Q: What does HSE06 give for a (100)-oriented surface of Y-Rh-Au compound YRhAu2 (space group I4/mmm) (4.0 Å thin film)?
A: The work function is 3.68 eV.

Task: estimate the BEEF-vdW result for a (001)-oriented surface of Hf2CuSi4 (hafnium copper silicide) (space group Cmcm) (7.3 Å thin film).
Answer: work function 4.51 eV

Q: What does HSE06 give for a (101)-oriented surface of Ti-Co-Bi compound Ti4CoBi2 (space group I4/mcm) (10.9 Å thin film)?
A: The work function is 3.77 eV.

Task: estimate the r2SCAN+SOC result for a (100)-oriented surface of Sr-Zn compound SrZn3 (space group Pmmn) (10.7 Å thin film).
Answer: work function 3.51 eV

Q: What does HISS give for the V_{Hf}^× defect (site 2 of 2) in a sheet of ordered Hf0.75Ti0.25Se2 (36 atoms/cell) (remark: doubtful: this k-mesh is coarse for a metal)?
A: The work function is 6.59 eV.

Q: What does rev-vdW-DF2 give for a (001)-cut slab of W-Pd compound WPd4 (thickness ~8 Å, Ni replacing the outermost Pd atoms)?
A: The work function is 4.93 eV.

Task: estimate the r2SCAN result for the (010) surface of Sr2PdAg (space group P21/m) (4.6 Å film).
Answer: work function 2.73 eV

Q: What does HSE06 give for a (100)-oriented surface of Fe-Pd-Au compound Fe2Pd8Au (space group C2/m) (13.2 Å thin film)?
A: The work function is 4.41 eV.

Task: estimate the PBEsol result for a (11-20)-oriented surface of Ti-Nb-Mo compound TiNbMo (space group P3m1) (8.9 Å thin film).
Answer: work function 4.54 eV

Task: estimate the PBEsol result for the (10-10) surface of Ni3Au2CuSn6 (space group P-31m) (6.1 Å film).
Answer: work function 4.40 eV

Task: estimate the MS-B86bl result for a (100) film of Ta2WTiC4 (about 9 Å thick, with Zr for the outermost Ti).
Answer: work function 3.16 eV

Task: estimate the r2SCAN result for the (111) surface of Hf6Al2N (space group Fm-3m) (15.0 Å film).
Answer: work function 4.26 eV

Task: estimate the r2SCAN+D3(BJ) result for a sheet of TaPtTe5 (space group Cmcm) (1 layer) (remark: doubtful).
Answer: work function 4.90 eV

Task: estimate the r2SCAN+SOC result for the (100) surface of Mo2Rh2Pt5 (space group C2/m) (8.2 Å film).
Answer: work function 4.99 eV

Q: What does HSE06 give for a (10-10)-cut slab of Mn3Cu4Ge2 (manganese copper germanide) (slab thickness of about 12 Å, indexed in the ordered cell, Cu atoms nearest the surface replaced with Au)?
A: The work function is 4.40 eV.

Task: estimate the PBEsol result for hexagonal niobium disilicide(11-20) (4.0 Å thin film).
Answer: work function 4.38 eV
As measured, NbSi2 (P6222) has a work function of 4.19 eV (298 K).

Q: What does PBEsol give for the (110) surface of Pt3Au (space group P4/mmm) (5.9 Å film)?
A: The work function is 5.71 eV.

Task: estimate the TASK result for the (110) surface of SrMg2Y (space group P4/mmm) (8.4 Å film).
Answer: work function 2.91 eV

Q: What does OFR2 give for a (110)-oriented surface of Y-Ag-Cu compound YAgCu (space group I4mm) (7.5 Å thin film)?
A: The work function is 3.44 eV.

Task: estimate the HSE06 result for a (100)-cut slab of Fe-Pd-Ni compound Fe4Pd4Ni5 (slab thickness of about 9 Å, indexed in the ordered cell, Fe atoms nearest the surface replaced with Pt) (remark: doubtful: the cells may be in different spin or electronic states, so their differences needn't come from the stated change).
Answer: work function 4.83 eV

Task: estimate the r2SCAN+rVV10 result for a (110)-oriented surface of Ti-Mn-Rh compound Ti4MnRh3 (space group P4/mmm) (4.2 Å thin film).
Answer: work function 4.31 eV

Task: estimate the rev-vdW-DF2 result for a 2D form of TaWS4 (tantalum tungsten sulfide) (space group Pmmn) (layer count 3).
Answer: work function 6.07 eV

Task: estimate the r2SCAN+SOC result for a (100)-oriented surface of Sr-Au-Zn-Sn compound SrAu2ZnSn (space group I-4m2) (11.0 Å thin film).
Answer: work function 3.88 eV

Task: estimate the HSE06 result for the (010) surface of MnFe3Co (space group Cm) (7.9 Å film) (remark: doubtful).
Answer: work function 4.82 eV

Task: estimate the PBEsol result for a (101)-oriented surface of Cr2CoB2 (chromium cobalt boride) (space group P4/mbm) (6.5 Å thin film) (remark: doubtful).
Answer: work function 4.44 eV

Q: What does PBEsol give for a (110)-cut slab of Mn-Ni-Ga compound MnNi3Ga (slab thickness of about 8 Å, indexed in the ordered cell, Ni atoms nearest the surface replaced with Pd)?
A: The work function is 4.63 eV.

Task: estimate the HSE06 result for a (101)-oriented surface of La-Y-Ga compound La4YGa5 (space group P4/mmm) (14.4 Å thin film).
Answer: work function 3.29 eV

Q: What does PBEsol give for a (0001)-oriented surface of Ti-Mo compound TiMo4 (space group R-3m) (13.6 Å thin film)?
A: The work function is 4.02 eV.

Task: estimate the r2SCAN result for the (10-10) surface of HfTaN2 (space group P-3m1) (10.3 Å film).
Answer: work function 2.85 eV

Q: What does HSE12 give for a (100)-oriented surface of MgIrGe (magnesium iridium germanide) (space group P4/nmm) (8.2 Å thin film)?
A: The work function is 4.33 eV.

Task: estimate the r2SCAN result for a (0001)-oriented surface of Pd-Cu compound Pd2Cu7 (space group P-31m) (12.5 Å thin film).
Answer: work function 4.77 eV

Task: estimate the HSE06 result for inverse Heusler CoFe2Si(110) (space group F-43m) (7.8 Å thin film).
Answer: work function 4.72 eV